r2SCAN gives wurtzite GaN with Li on 2.08% of the cation sites and Si on 4.17% of the cation sites (stress-free, one quasi-random Ga45Si2LiN48 cell) (remark: the same calculation in HSE06 missed its lab check) a theoretical VBM–CBM gap (counting any defect levels) of 1.94 eV.
HSE06-D3(BJ)//r2SCAN+rVV10 gives the reaction Si2H6(g) → Si2H5* + H* (dissociative adsorption) at two neighbouring rebonded atoms at a step's foot (bare Si and bare Si) on clean, stepped (001) surface of silicon (2×1, SB steps, rebonded edge) (4.73 nm² cell) (remark: r2SCAN+rVV10 missed its lab check on barriers; the steps were kept buckled, though a level form with spins is lower in some methods) a transition-state energy relative to the separated reactants of -0.71 eV.
HSE06 gives wurtzite GaN with Sr on 25% of the cation sites and Zr on 25% of the cation sites (stress-free, one quasi-random Ga24Sr12Zr12N48 cell) (remark: not checked against measurements) an a-axis lattice constant of 3.504 Å and a c lattice parameter of 5.404 Å.
rev-vdW-DF2 predicts that an ordered monolayer of the silanetriol C6H8O3Si (O-H* + R-Si(OH)3 → O-Si(OH)2R* + H2O, R = phenyl) on (0001)-oriented β-Si$_3$N$_4$ functionalized with OH (6.0 nm⁻²) and NH (6.0 nm⁻²) (4 molecules per nm², 2 per cell) (remark: the silanes aren't cross-linked) has a ⟨N$_{bonds}$⟩ (molecule–surface) of 1 per molecule and an avg. bond length, adsorbate Si to substrate O of 1.62 Å.
B2GP-PLYP-D3(BJ)//ωB97X-D3(BJ) predicts that the PO$_2$ + F channel of gas-phase PO$_2$F dissociation (remark: not checked against measurements) has a BDE(0 K) of 5.04 eV.
HSE06 on r2SCAN geometries predicts that an O atom (bonded to 3 In; 3.39 Å from the defect) at an O vacancy holding one H (charge -1; as H on metal; the missing O was bonded to 4 In; nearest metals In at 1.9 Å, In at 2.0 Å, In at 2.3 Å, In at 2.3 Å and Ga at 3.5 Å) in a-InGaZnO (In:Ga:Zn = 3:1:2) (remark: such values missed their lab check; a learned potential made the glass; metals trap two of the electrons, and in HSE06 such forms are almost never as stable as charge +1) has a ¹⁷O quadrupolar coupling constant C_Q of 6.18 MHz.
rev-vdW-DF2 predicts that the reaction AlCpCl* → AlCl* + (Cp)* on Al/Co-terminated CoAl(110) has a breaking Al-C bond distance at the TS of 2.47 Å, an imaginary frequency of the transition state (magnitude, rigid slab) of 161 cm-1, a q$_{Bader}$(ads) at the TS of 0.04 e and a change in forward activation energy on including zero-point energy of -0.02 eV.
r2SCAN predicts that an O atom (bonded to 1 Ga and 2 Zn; 3.93 Å from the defect) at an O vacancy (charge +2; the missing O was bonded to 3 In and 1 Ga; nearest metals Ga at 2.1 Å, In at 2.3 Å, In at 2.4 Å, In at 2.5 Å and Zn at 3.1 Å) in amorphous InGaZnO4 (remark: not checked against measurements; a learned potential made the glass; includes a lasting rearrangement of the glass; without the cell's charged background, about 0.2 eV higher per unit of positive charge; with the core hole its sign may differ) has an initial-state O 1s core-level shift (CLS) from the mean O binding energy in the defect-free film of -0.09 eV and an initial-state ΔBE(O 1s) vs. the same atom without the defect of 0.45 eV.
ωB97M-V//ωB97X-D3(BJ) predicts that gaseous AlH(nPr) (name: hydrido(propyl)aluminium) (remark: not checked against measurements) has an IP_vert of 7.02 eV, an EA_vert of 0.63 eV, an AEA of 1.05 eV and an E(neutral) − E(anion) at the anion's equilibrium geometry of 1.30 eV.
r2SCAN+rVV10 predicts that initially bare amorphous Al2O3, after adsorbing 7.2 HCl per nm² (1.11 nm² cell) (remark: a rebuilt layer, which a real surface needn't reach; from a provisional projection; one patch of a glass that a learned potential made) has a pre-modification ⟨ICOHP(Al–O)⟩ over unbroken backbonds of outward-displaced surface Al coordinated by 3 added Cl of -7.82 eV and an average ICOHP(Al–O) after modification over the back bonds that remain intact for a lifted surface Al bound to 3 added Cl of -5.14 eV.
HSE06 gives a carbon–silicon divacancy in 4H-silicon carbide (4H polytype, charge -1, spin 1/2, on the quasi-cubic site of C and the quasi-cubic site of Si, about Cs symmetry, nucleus: C with 3 Si at 1.78 to 1.81 Å, 3.31 Å from the atom with the most spin, mean of 2 alike) an isotropic ¹³C hyperfine coupling constant of 24.3 MHz, a b(¹³C) (where A∥ = a + 2b) of 8.41 MHz, a net spin within the atom's Voronoi cell of 0.090 electrons, a s contribution to the site's PAW-sphere spin magnetisation of 0.005 electrons and a PAW-sphere p spin population of the atom of 0.047 electrons.
ωB97M-V/SMD//B3LYP-D4 gives the second intermediate in the aqueous cleavage of the Si-O bond of Si(OPO(OH)2)(OSiH3)2-OSiH3 (a cluster model of SiO2) by HF (3 further explicit waters, etchant at 1 mol/L, associative path; at this point: adduct) a WBI of the Si–O bond to the leaving group of 0.40, an intrinsic atomic orbital (IAO) charge on the Si center of 1.92 e, an IAO partial charge of the leaving oxygen atom of -0.85 e and a Wiberg bond index (WBI) for the new Si-F bond of 0.49.
ωB97M-V//PBE0-D3(BJ) gives the gas-phase reaction Pt(CH3)2(cod) → Pt(cyclo[CH2CH2CHCHCH2CHCHCH])(CH3) + CH4 (cod: 1,5-cyclooctadiene) (remark: not checked against measurements) an enthalpy of reaction at 298 K of 106.9 kJ/mol.
PBEsol predicts that ordered Mn-for-Al substitution (1 per 8 Al sites) in aluminum nitride (AlN) [P6$_3$mc, #186] (wurtzite structure, neutral Al7MnN8 cell of symmetry P3m1, in tension along [0001], other stresses relaxed) has a σ$_{true}$ (tension, ε = 1%) of 2.46 GPa, a σ$_{true}$ (tension, ε = 2.5%) of 6.41 GPa, a σ$_{true}$ (tension, ε = 5%) of 12.7 GPa, a σ$_{true}$ (tension, ε = 7.5%) of 19.0 GPa, a σ$_{true}$ (tension, ε = 10%) of 26.1 GPa and a σ$_{true}$ (tension, ε = 12.5%) of 32.3 GPa.
r2SCAN+rVV10 on r2SCAN geometries predicts that Bi interstitial in a-SiO$_2$ (mean over cells' lowest sites) (remark: not checked against measurements; a learned potential made the glass) has a (3+/2+) defect level above the top of the valence band of 0.55 eV, a (2+/+) defect level above the top of the valence band of 1.61 eV, a (+/0) defect level above the top of the valence band of 2.93 eV and a (0/-) defect level above the top of the valence band of 5.40 eV.
r2SCAN + transition-state theory with r2SCAN vibrations predicts that Pt_Al-V_Al pair in PtAl [P2$_1$3, #198] (remark: this method missed its lab check on diffusion in compounds) has a base-10 logarithm of the defect diffusivity in cm²/s at 300 °C of -12.5.
dielectric-dependent range-separated hybrid r2SCAN gives F adatom on a freestanding 2H-MoS$_2$ monolayer (remark: such values missed their lab check) a (+/0) defect level above the top of the valence band of 1.09 eV, a (+/0) defect level below the bottom of the conduction band of 1.66 eV, a charge-state transition energy E(+1/0) on the absolute vacuum scale of -5.56 eV, a (0/-) defect level above the top of the valence band of 1.70 eV, a (0/-) defect level below the bottom of the conduction band of 1.05 eV and a charge-state transition energy E(0/-1) on the absolute vacuum scale of -4.96 eV.
r2SCAN+rVV10 predicts that the reaction Si-Si + HF → Si-F + H-Si of one molecule with one Si-Si bond in a-Si:H (10% H, H$_{12}$Si$_{108}$ cell) (at one 2.43 Å bond picked for a low product, with the attacked Si bonded to 4 Si, and the leaving Si to 4 Si at angles of 62°, 91° and 119° to the bond, at the transition state) (remark: a learned potential made the glass; other bonds change too; the highest of 2 saddles) has a partial-Hessian imaginary frequency (remaining host atoms fixed) of 511 cm-1, a r(Si_attacked···Si_leaving) of 2.54 Å, a distance from the molecule-derived F to the attacked Si site of 2.90 Å, a distance d(F–H) between the molecule's F and the H being transferred of 1.21 Å and a Si(leaving)–H(transferred) distance of 3.22 Å.
HSE06-D3(BJ)//r2SCAN+rVV10 predicts that the reaction OH* + BuSH → SBu* + H2O (BuSH = butanethiol) on native cobalt oxide, modelled as wurtzite CoO(0001) with 5.7 bridging OH/nm² (1.40 nm² cell) (remark: not checked against measurements) has a ΔE$_{rxn}$ (separated reactants → adsorbed products) of -1.29 eV, a net reaction energy with reactants and products at infinite separation of -0.60 eV and an energy required to desorb the gaseous product of 0.69 eV.
r2SCAN+rVV10 gives tricarbonyl(trimethylenemethane)ruthenium adsorbed on a full inhibitor layer of 1,3-dimethylimidazol-2-ylidene (bound by IMe + H* → C5H9N2*; 0.7 per nm²) on a-SiO$_2$ slab with 4.1 surface OH per nm² (1.45 nm² cell) (remark: not checked against measurements; one patch of a glass that a learned potential made; the slab has a lower form) a molecular adsorption energy (negative if bound) of -0.71 eV.
DD-PBE0 predicts that O vacancy in amorphous In–Ga–Zn–O with a cation ratio In:Ga:Zn of 1:4:1 (174-atom sample no. 6) (remark: a learned potential made the glass; not checked against measurements) has a CTL (+2/0) depth from the CBM, most stable site at each charge of 0.74 eV.
r2SCAN molecular dynamics predicts that a PKA on the Ge sublattice of SiGe [F$\bar{4}$3m, #216] (bonded to 4 Si, 144-atom cell at 0 K, kicked along [0.17 -1 0.01], 48° from pointing at a bonded neighbour, on a line that passes 1.6 Å from the Si atom 4.3 Å ahead, one trajectory after a recoil of 18.8 eV) has a time of maximum potential energy of 152.4 fs, a PKA displacement magnitude Δr at maximum E$_{pot}$ of 3.87 Å, a d$_{min}$(Ge–Ge) reached in the cell of 2.07 Å, a minimum Ge–Si distance reached in the cell of 1.94 Å and a d$_{min}$(Si–Si) reached in the cell of 2.23 Å.
r2SCAN-D4//ωB97X-D3(BJ) gives gaseous SiH2(iPr) (name: dihydrido(isopropyl)silicon) (remark: not checked against measurements) an IP_vert of 8.13 eV, an adiabatic IE of 7.04 eV, an EA_vert of 0.60 eV and an E(neutral) − E(anion) at the anion's equilibrium geometry of 1.58 eV.
ωB97M-V without VV10//ωB97X-D3(BJ) predicts that gaseous IrOBr3 (name: tribromooxoiridium) (remark: not checked against measurements) has an isotropic static electronic polarizability of 16.3 Å³.